Computed values

Q: What does ωB97X-D3(BJ) give for the gas-phase TS for protolytic formation of SiF3OCH2CH3 from SiF4 and CH3CH2OH with release of HF (S = 0 pathway)?
A: The length of the Si-F bond being cleaved is 1.93 Å, the Si-F Mayer bond order (breaking bond) is 0.60, the length of the H-O bond being cleaved is 1.18 Å, the H-O Mayer bond order (breaking bond) is 0.47, the interatomic distance R(Si-O) of the incipient bond is 1.72 Å and the BO_Mayer(Si–O) of the forming bond is 0.90.

Task: estimate the r2SCAN+rVV10 result for the added Ga atom (originally bonded to 6 F) carrying 2 C2H5 (the surface has 2 F fewer) on GaF3(01-12) plus one GaF3 unit (in-plane supercell area: 2.01 nm2).
Answer: Bader atomic charge of Ga 1.48 e, total net charge on the ligands (Bader) -0.61 e, Δz(Ga), outward positive 0.98 Å, minimum Ga-surface bond length 1.99 Å and number of remaining Ga–surface bonds 2

Q: What does r2SCAN give for a Zn atom (bonded to 4 O; 3.63 Å from the defect) at an O vacancy (charge +2; the missing O was bonded to 2 Ga and 1 Zn; nearest metals Zn at 2.8 Å, Ga at 2.9 Å, Ga at 3.0 Å, Zn at 3.0 Å and Ga at 3.3 Å) in a-Ga-Zn-O (cation ratio Ga:Zn = 1:2) (remark: not checked against measurements; a learned potential made the glass; includes a lasting rearrangement of the glass; without the cell's charged background, about 0.2 eV higher per unit of positive charge; with the core hole its sign may differ)?
A: The Zn 1s binding energy shift without final-state effects, relative to the Zn average in the defect-free film is 0.79 eV and the initial-state Zn 1s core-level shift (CLS) from the same atom's binding energy in the pristine structure is 0.12 eV.

Q: What does r2SCAN+rVV10 give for the reaction W(CO)6 → W(CO)5* + CO* (dissociative adsorption) on unpassivated Re(0001) surface (1.05 nm² simulation cell) (remark: not checked against measurements)?
A: The pre-reaction adsorption energy, negative when bound is -3.68 eV, the energy of reaction, from isolated reactants to product is -3.68 eV and the reaction energy relative to the separated reactants, product at the best site found is -4.48 eV.

Q: What does r2SCAN+rVV10 give for one O2 molecule on suspended, defect-free monolayer InSe (at the top of the permeation barrier) (remark: the gas bonds to the opening on its way, and may stay there; the molecule can also react with the sheet)?
A: The distance between the center of mass and the sheet midplane is 2.57 Å, the molecular tilt angle relative to the sheet normal is 28 deg, the q_Bader(molecule) is -0.77 e, the shortest interatomic distance between the molecule's oxygen and the sheet's indium is 2.35 Å, the shortest interatomic distance between the molecule's oxygen and the sheet's selenium is 2.52 Å and the d(O–O) in the molecule is 1.343 Å.

Task: estimate the PBEsol + Kubo-Greenwood result for random substitution of copper by magnesium in Cu [Fm-3m] (12.0 defects per 100 lattice sites, static lattice, directionally averaged).
Answer: residual resistivity ρ0 6.2 micro-ohm cm and concentration-normalised residual resistivity of the defects 0.52 μΩ cm per % of sites

Q: What does r2SCAN+rVV10 give for a lone Cu adatom on the Ti-alloyed Al(111) surface, with Ti in 25% of top-layer sites (remark: not checked against measurements; the adatom is metastable, as it's lower once it enters or rearranges the surface; the added element's arrangement is assumed)?
A: The activation energy for adatom hopping along the easiest direction is 0.188 eV.

Q: What does RPBE//rev-vdW-DF2 give for the reaction SiHCl3* → SiHCl2* + Cl* on Si-terminated tetragonal WSi2(112) precovered with 9.6 CO per nm² (1.24 nm² cell) (remark: the layer has a lower arrangement that the search missed; the surface itself rearranges; counts from the reactant's rearranged layer; the top may be too high, as its layer is in a higher form than the reactant's; the search may have missed a lower arrangement of the layer; may include a further rebuilding of the surface; the layer is metastable)?
A: The ETS relative to the gas-phase reactant is 2.42 eV.

Q: What does transition-state theory on r2SCAN+rVV10 with PBEsol's prefactor give for isolated Pt(ads) at step B (triangular microfacet) of Zr(0001) (remark: this method missed its lab check on barriers; the slab's magnetism may be an artefact; the prefactor is assumed, and may be tenfold off)?
A: The rate constant k(25 °C) per path for descent of the step by the exchange mechanism is 49000 s⁻¹, the rate constant k(100 °C) per path for descent of the step by the exchange mechanism is 1.7e+06 s⁻¹, the rate constant k(250 °C) per path for descent of the step by the exchange mechanism is 9.8e+07 s⁻¹ and the rate constant k(400 °C) per path for descent of the step by the exchange mechanism is 9.3e+08 s⁻¹.

Task: estimate the r2SCAN+rVV10 with HSE06 band edges result for interstitial Ti in Ge4Se3S [P-1] (an ordered alloy) (remark: a lower state may be missing).
Answer: 0–0 transition energy for hole capture starting from charge state 0 0.83 eV, lattice reorganization energy λ (h⁺ capture, initial q = 0) 0.17 eV, average phonon energy for hole capture in charge state 0 21 meV, S (Huang–Rhys, lower bound) for h⁺ capture at q = 0 8.1, ΔEb (classical, nonradiative hole capture, q = 0) 0.67 eV and PL band width W(300 K) for hole capture by the 0 state 0.22 eV

Q: What does r2SCAN give for Ti_Si–C_Si in β-Si3N4 (spin magnetic moments of 1 and 0 μB in charge states -1 and -2, respectively, metastable in charge state -2) (remark: it has rearranged away from the named sites)?
A: The ΔQ (-1/-2) is 5.28 amu^½ Å and the ΔR_max between charge states -1 and -2 is 0.60 Å.

Q: What does r2SCAN on HSE06 geometries give for Ti on Hf's site next to interstitial H in HfO2 [Pca21] (charge -2, spin 1/2, about C1 symmetry, nucleus: Hf with 7 O at 2.05 to 2.29 Å, 3.39 Å from the atom with the most spin) (remark: the electron may be partly the host's own)?
A: The Voronoi spin population of the atom is 0.004 electrons.

Q: What does HSE06 give for O_Se–Nb_W in 2H-WSe2 (2H polytype, at the measured lattice, charge -1, Cs symmetry, local vibrational mode: the 3rd highest of 5)?
A: The harmonic wavenumber ν̃ is 484 1/cm.

Q: What does r2SCAN with HSE06 band edges give for Ni_B in Al7BN8 [Cm] (ordered alloy) (remark: this method missed its lab check on levels)?
A: The zero-phonon energy for electron capture at a centre of charge 0 is 2.97 eV, the reorganisation energy λ for electron capture by a centre of charge 0 is 0.59 eV, the mean energy of the phonons coupled to electron capture by a center of charge 0 is 87 meV, the lower bound on the HR factor for electron capture at charge 0 is 6.8, the classical barrier height Eb for radiationless electron capture at defect charge 0 is 2.38 eV and the emission FWHM at 300 K for electron capture in charge state 0 is 0.55 eV.

Task: estimate the G0W0@ωB97X-D3(BJ)//ωB97X-D3(BJ) result for gaseous MgCl(NiPr2) (name: chloro(diisopropylamido)magnesium) (remark: not checked against measurements).
Answer: binding energy of the occupied level numbered 14 from the HOMO, degenerate sets counted once 18.2 eV, binding energy of the occupied level numbered 15 from the HOMO, degenerate sets counted once 19.7 eV, binding energy of the occupied level numbered 16 from the HOMO, degenerate sets counted once 22.5 eV, binding energy of the occupied level numbered 17 from the HOMO, degenerate sets counted once 23.0 eV, binding energy of the occupied level numbered 18 from the HOMO, degenerate sets counted once 23.7 eV and binding energy of the occupied level numbered 19 from the HOMO, degenerate sets counted once 25.1 eV

Q: What does binary-encounter-Bethe (BEB) theory on G0W0 levels//ωB97X-D3(BJ) give for gaseous P(OH)3 (name: trihydroxyphosphine) (remark: not checked against measurements)?
A: The total ionisation cross section σ_ion for 10 eV electrons is 0.00257 Å², the total ionisation cross section σ_ion for 12 eV electrons is 0.243 Å², the total ionisation cross section σ_ion for 15 eV electrons is 0.926 Å², the total ionisation cross section σ_ion for 20 eV electrons is 2.62 Å², the total ionisation cross section σ_ion for 30 eV electrons is 5.40 Å² and the total ionisation cross section σ_ion for 50 eV electrons is 8.04 Å².

Task: estimate the HSE06 result for a near-interface arsenic vacancy in the HfO2/In-terminated InAs(001) stack (1.9 Å into the InAs from interface 1, the upper cation-terminated (001) face of InAs against HfO2, site bonded to 4 In) (remark: one site in one model).
Answer: M_tot (spin) for charge state 0 1 Bohr magnetons, closest In–In distance across the vacancy at charge 0 2.94 Å and maximum on-site spin moment from Hirshfeld partitioning, on In, charge state 0 0.28 Bohr magnetons

Q: What does HSE06 on r2SCAN geometries give for an O atom (bonded to 2 In and 1 Ga; 3.45 Å from the defect) at an O vacancy holding one H (charge +1; as H on metal; the missing O was bonded to 2 In and 2 Ga; nearest metals Ga at 1.9 Å, Ga at 2.4 Å, In at 2.4 Å, In at 2.8 Å and In at 3.4 Å) in amorphous In-Ga-Zn oxide (In:Ga:Zn = 2:3:1) (remark: such values missed their lab check; a learned potential made the glass)?
A: The C_Q (e²qQ/h) of ¹⁷O is 4.83 MHz.

Task: estimate the PBEsol on HSE06 geometries result for H_i–H_i in C-type Y2O3 (charge -1, spin 1/2, about C3 symmetry, nucleus: Y with 6 O at 2.27 to 2.31 Å, 4.36 Å from the atom with the most spin, mean of 3 alike) (remark: this charge is never the stable one).
Answer: Voronoi spin population of the atom 0.003 electrons

Q: What does DD-RSH-CAM give for Co_Ge in GeSi3 [P-4m2] (ordered alloy) (remark: unreliable, as a larger cell changes the relaxation energy greatly; this method missed its lab check on levels)?
A: The reorganisation energy λ for electron capture by a centre of charge 0 is 0.12 eV.

Q: What does harmonic transition-state theory on optB88-vdW//rev-vdW-DF2 give for the reaction Ru(chd)(CO)3* + O* → Ru(cyclo[CH2CHCHCHCHCH])(CO)3* + OH* on Ru(10-11) (chd: 1,3-cyclohexadiene) (remark: the same calculation in rev-vdW-DF2 missed its lab check on barriers; an adsorbate's ring lies on the surface, and has nearly left its metal; a lower path, on which other bonds change too, may exist)?
A: The log10 kb (s⁻¹ per site, unit coverages) at 300 °C is -2.9.

Q: What does PBEsol ΔSCF on r2SCAN geometries give for In on Ga's site next to interstitial H in β-Ga2O3 [C2/m] (charge +1, on the Ga site with 6 O at 1.94 to 2.07 Å, atom: In with 6 O at 2.06 to 2.26 Å, part of the defect) (remark: such values missed their lab check, which had only other elements)?
A: The ΔEB(In 3d) relative to In_Ga (q = 0) is 0.68 eV.

Q: What does PBEsol give for interstitial Ru (Ru_i) diffusion in cubic diamond (C) (path: the lowest for long-range travel, charge 0) (remark: a change of spin could lower the barrier; a rival form or path lies close; the same calculation in r2SCAN missed its lab check)?
A: The migration volume ΔVm = ∂Em/∂P is 0.8 Å^3, the strain derivative of the migration barrier for biaxial strain in the (001) plane (tensile positive), minimum over orientations is -342 meV/%, the rate of change of the diffusion barrier with equibiaxial tensile strain in the (001) plane, highest value over orientations is 174 meV/%, the minimum strain derivative of the migration barrier over orientations, uniaxial stress along [110] (tensile strain positive) is -201 meV/% and the maximum strain derivative of the migration barrier over orientations, uniaxial stress along [110] (tensile strain positive) is 164 meV/%.

Q: What does LAK on r2SCAN geometries give for an O atom (bonded to 2 In, 1 Ga and 1 Zn; 3.17 Å from the defect) at interstitial H (charge +1; as a hydroxyl; nearest metals Zn at 2.5 Å, In at 2.8 Å, In at 2.9 Å, In at 3.0 Å and In at 3.0 Å) in amorphous In-Ga-Zn-O (In:Ga:Zn = 10:1:1) (remark: such values missed their lab check; a learned potential made the glass; the structure isn't a minimum in HSE06; includes a lasting rearrangement of the glass)?
A: The C_Q (e²qQ/h) of ¹⁷O is 2.59 MHz.

Task: estimate the r2SCAN result for an O atom (bonded to 1 In and 2 Ga; 2.75 Å from the defect) at an O vacancy holding one H (charge +1; as H on metal; the missing O was bonded to 2 In and 1 Ga; nearest metals Ga at 1.7 Å, In at 2.2 Å, In at 2.3 Å, In at 3.6 Å and In at 3.7 Å) in a-In-Ga-O (cation ratio In:Ga = 1:1) (remark: such values missed their lab check; a learned potential made the glass).
Answer: C_Q (e²qQ/h) of ¹⁷O 6.01 MHz and EFG asymmetry parameter η 0.15

Q: What does HSE06 give for interstitial O near the interface of HfO2/SiO2 on Si(110) (3.5 Å into the amorphous HfO2 from interface 3, the second interface of SiO2 with HfO2, bonded to 1 Hf + 1 Si at charge 0, bonded to 2 Hf + 1 Si at charge -2) (remark: one site in one model; the defect moves or rebonds away from this site)?
A: The M_tot (spin) for charge state 0 is 0.00 Bohr magnetons, the minimum bond length at the O atom (O–Si bond), charge state 0 is 1.621 Å and the IAO charge of the O atom, charge state 0 is -0.83 e.

Task: estimate the r2SCAN+rVV10 result for the etch step NF3(g) → F (on 1 Si) + NF2 (on 1 Si) (NF3 breaking its N-F bond) on bare Si(111), with adatoms and rest atoms (2×2) (1.54 nm² cell).
Answer: F-N separation at the saddle point (bond broken in the reaction) 1.62 Å and lower bound on the magnitude of the transition-state imaginary frequency 370 1/cm

Q: What does r2SCAN give for an O atom (bonded to 3 In and 1 Zn; 3.50 Å from the defect) at an O vacancy with one H 4.8 Å away (charge -1; as H on metal; the missing O was bonded to 1 In and 2 Zn; the metals nearest to the vacant site are In at 1.4 Å, Zn at 2.0 Å, Zn at 2.5 Å, Zn at 3.1 Å and Zn at 3.3 Å) in amorphous In-Ga-Zn-O (In:Ga:Zn = 1:1:2) (remark: such values missed their lab check; a learned potential made the glass; metals trap two of the electrons, and in HSE06 such forms are almost never as stable as charge +1)?
A: The C_Q (e²qQ/h) of ¹⁷O is -2.27 MHz and the EFG asymmetry parameter η is 0.19.

Task: estimate the rev-vdW-DF2 result for the decomposition of surface-bound CH3N(C)CH2C(CH3)O to surface-bound CH3N(C)CH2C(CH2)O and hydrogen adatom on Ni(111).
Answer: breaking C-H bond distance at the TS 1.41 Å, imaginary frequency of the transition state (magnitude, rigid slab) 730 1/cm, q_Bader(ads) at the TS -0.66 e and ZPE difference between transition state and initial state -0.15 eV

Task: estimate the r2SCAN result for an O atom (bonded to 1 Ga and 2 Zn; 3.63 Å from the defect) at interstitial H (charge -1; as a hydroxyl; nearest metals Zn at 2.4 Å, Zn at 2.4 Å, In at 2.6 Å, In at 2.7 Å and Ga at 3.1 Å) in amorphous In-Ga-Zn-O (In:Ga:Zn = 5:1:6) (remark: not checked against measurements; a learned potential made the glass; it may ionize in a larger cell; metals trap two of the electrons, and in HSE06 such forms are almost never as stable as charge +1; without the cell's charged background, about 0.2 eV higher per unit of positive charge; with the core hole its sign may differ).
Answer: O 1s binding energy shift without final-state effects, relative to the O average in the defect-free film -0.28 eV and initial-state O 1s core-level shift (CLS) from the same atom's binding energy in the pristine structure 0.01 eV

Task: estimate the rev-vdW-DF2 result for CH3N(CH)CHC(CH2)O on the Ni/Si-terminated NiSi(010) surface (b < a < c setting).
Answer: net charge of the adsorbed species by Bader analysis -1.66 e, ΔΦ (after minus before adsorption) at one adsorbate per 1.16 nm² -1.38 eV and ω_max of the adsorbate (harmonic) 3060 1/cm

Q: What does r2SCAN+rVV10 give for a free-standing slab model of the anatase (I41/amd) TiO2 (101) surface containing 6 cation layers (2×1 cell, bare, La–F codoped (1 La for Ti, 1 F for O) per 39 Å² cell, dopants in the outermost cation layer) (remark: not checked against measurements)?
A: The solution energy (taking up hexagonal La2O3 and HF and giving off rutile TiO2 and H2O) is -0.857 eV per La and the Δ(E_vac,near − E_vac,far) on doping (faces near to and far from the dopants) is -2.03 eV.